Computed values

At the ωB97X-D3(BJ) level, the transition state for gas-phase ligand exchange between TiBr4 and In(CH3)3 to give Ti(CH3)Br3 and In(CH3)2Br (singlet reaction channel) shows a In-Br distance (forming bond) of 2.84 Å and a In-Br Mayer bond order (forming bond) of 0.20.